Simulation summary

Compound & Space group & System & Theory & Result \\
\hline
HfZr4C4P & I4/mmm & - & SevenNet-l3i5 (machine-learned potential) & formation energy -0.89 eV/atom \\
Co3Cu5 & P4mm & - & PBEsol+SOC & density of states within about 0.2 eV of the Fermi level 0.763 states/eV per atom; largest spin moment on one atom 1.585 μB; largest orbital moment on one atom, in size 0.080 μB \\
RuCo$_{6}$ & C2/m, monoclinic & +1% equibiaxial strain in (100), other strain components zero & DFT (PBEsol) & mean distance to the nearest neighbour 2.455 Å; shortest distance from Co to its first shell of neighbours 2.436 Å; longest distance from Co to its first shell of neighbours 2.558 Å \\
Ta$_{4}$SnC$_{2}$As & P$\bar{6}$m2, hexagonal & - & HSE06 hybrid DFT & density of states within about 0.2 eV of the Fermi level 0.311 states/eV per atom; shear modulus (Hill average) 114.3 GPa; Young's modulus (Hill average) 290.7 GPa; elastic constant C11 336.6 GPa; elastic constant C12 115.5 GPa; elastic constant C13 166.6 GPa \\